Calculated properties

1. PbGe₂SeTe₂ (space group P3m1, no. 156): r2SCAN meta-GGA lattice constant a 4.234 Å, lattice constant c 11.14 Å